Simulation summary

PbLi2TeO6 in R3 by GGA-PBE (remark: doubtful) → average electronic part of the relative permittivity 5.722, zero-frequency electronic refractive index (directional average) 2.392
cubic SnSrO3 in Pm-3m by DFT-LDA → Poisson's ratio from the Hill-averaged bulk and shear moduli 0.247, polycrystalline longitudinal sound velocity 6.861 km s⁻¹, vt (polycrystal) 3.979 km s⁻¹, Debye temperature from elastic constants 556.1 K